Calculated properties

crystal, symmetry, system, functional, remark, result
Ag6Pt5, C2/m, -, r2SCAN, -, density 15.08 g/cm³; energy above competing phases 41 meV/atom; cohesive energy 4.18 eV/atom; states at Fermi level 0.53 per eV per atom
BCa18Ga17S27Se18, P3m1, -, vdW-DF-cx, -, density 3.63 g/cm³; energy above competing phases 48 meV/atom
Magnéli phase tetravanadium heptoxide, -, -, r2SCAN+U+rVV10, -, density 4.73 g/cm³; energy above competing phases -1 meV/atom
ordered Hg0.75Cd0.25Te, P-43m, interstitial Cd (Cd_{i}), a hydrogen-like model (on r2SCAN+rVV10's band mass), a hydrogen-like estimate, "defect's donor level, below the conduction-band bottom 0.00 eV; defect's deepest level, from the nearer band edge 0.01 eV"
S2Sb, C2/m, neutral Sb vacancy defect (Vac_{Sb}), r2SCAN+rVV10, -, change of the net moment by a vacancy 0.00 μB
(221) A15 trimolybdenum silicide surface, Pm-3n, -, r2SCAN, -, work function 4.16 eV
orthorhombic lanthanum lutetium oxide, -, -, r2SCAN, -, electronic permittivity by r2SCAN 4.36
Hf7O16Rh, P1, -, r2SCAN, -, volume 11.2 Å³/atom
(001) Ga2Mn3O8 surface, C2/m, -, r2SCAN+U+rVV10, -, surface energy 1.13 J/m2
BGdN2, R-3c, -, r2SCAN+rVV10, -, "electrons' distance to the next band at their edge 0.21 eV; holes' least distance to the next band, among the states near their edge 0.00 eV; hole mass in the lightest direction 1.23 mₑ; hole mass in the heaviest direction 2.28 mₑ; distance from the holes' edge to the other spin's 0.07 eV; holes' distance to the next band at their edge 0.14 eV"
tricopper germanide (Cu3Ge), Pm-3m, (111) slab, r2SCAN, -, surface energy 1.02 J/m2
Ba8MnO24Zr7, Pm-3m, -, r2SCAN0, -, magnetic moment 0.00 μB/atom
(211) AuSnTi6 surface, Pm-3, -, r2SCAN, -, surface energy 1.92 J/m2
γ-CuBr, F-43m, (110) surface, "HSE06, as a correction to r2SCAN+rVV10", -, ionisation energy by HSE06 6.21 eV; electron affinity by HSE06 3.99 eV
Ag3F6Zn, P2_1/c, -, r2SCAN+rVV10, -, magnetic moment 0.00 μB/atom
(211) zincblende cadmium(II) telluride surface, F-43m, -, r2SCAN+rVV10, -, surface energy 0.50 J/m2